First-principles data

When nickel in I4/mmm is calculated with TPSS (remark: doubtful), the electronic DOS in a window of about ±0.4 eV centered on the Fermi energy is 2.167 states/eV per atom.
When W3MoGeSi7 in Cm is calculated with LAK, the electronic DOS in a window of about ±0.4 eV centered on the Fermi energy is 0.095 states/eV per atom.
We ran r2SCAN meta-GGA on WMo<sub>6</sub>CrN<sub>8</sub> in Pm (+1% isotropic strain within the (001) plane) and found that its electronic DOS in a window of about ±0.4 eV centered on the Fermi energy is 0.444 states/eV per atom.
When InAu<sub>3</sub>Se<sub>2</sub> in Pmma is calculated with DFT (PBEsol) (remark: doubtful: the average over energy may be far from the value at the Fermi level itself, and can even change the other way), the electronic DOS in a window of about ±0.4 eV centered on the Fermi energy is 0.274 states/eV per atom.
We ran DFT-LDA on MnRhSb6 in C2/m (on the lattice of MnCoSb6) and found that its electronic DOS in a window of about ±0.4 eV centered on the Fermi energy is 0.491 states/eV per atom, its spin polarization near E<sub>F</sub> is -68.80 % and its max. atomic spin moment m<sub>s</sub> is 1.866 μ_B.
We ran r²SCAN+D3(BJ) on W<sub>2</sub>Re<sub>2</sub>SSe<sub>7</sub> in Pm and found that its electronic DOS in a window of about ±0.4 eV centered on the Fermi energy is 0.363 states/eV per atom.
When Ag<sub>9</sub>InGeBi in P3m1 is calculated with PW91, the electronic DOS in a window of about ±0.4 eV centered on the Fermi energy is 0.328 states/eV per atom.
When GaVC2 in P3m1 (+2% biaxial strain in the (0001) plane) is calculated with DFT (PBE) (remark: doubtful: the average over energy may be far from the value at the Fermi level itself, and can even change the other way), the electronic DOS in a window of about ±0.4 eV centered on the Fermi energy is 0.371 states/eV per atom.